DFT results

Task: estimate the DFT-r2SCAN result for Be1 Te2 Zn1 in Pmn21.
Answer: Hill shear modulus 32.98 GPa, VRH-averaged elastic modulus E 82.37 GPa, isotropic Poisson ratio (VRH) 0.249, polycrystalline P-wave velocity 4.273 km s⁻¹, polycrystalline transverse sound velocity 2.472 km s⁻¹ and Debye temperature derived from elastic moduli 278.1 K

Q: What does SevenNet-l3i5 (machine-learned potential) give for As2 Cd3 Cs1 P1 Zn1 in Fmmm?
A: The Hill shear modulus is 10.77 GPa, the VRH-averaged elastic modulus E is 28.32 GPa, the max. Γ phonon freq. (computed cell) is 222.3 cm-1, the isotropic Poisson ratio (VRH) is 0.315, the polycrystalline P-wave velocity is 2.688 km s⁻¹ and the polycrystalline transverse sound velocity is 1.397 km s⁻¹.

Task: estimate the MACE-MPA-0+D3(BJ) (machine-learned potential) result for ordered W0.6Mo0.4SSe in Cm.
Answer: Hill shear modulus 43.04 GPa, VRH-averaged elastic modulus E 106.0 GPa and isotropic Poisson ratio (VRH) 0.231

Task: estimate the SevenNet-0 (machine-learned potential) result for C3 N1 Nb2 Ti2 in R-3m.
Answer: Hill shear modulus 133.8 GPa, VRH-averaged elastic modulus E 346.8 GPa, C11 451.2 GPa, C12 190.4 GPa, C13 211.1 GPa and C33 418.3 GPa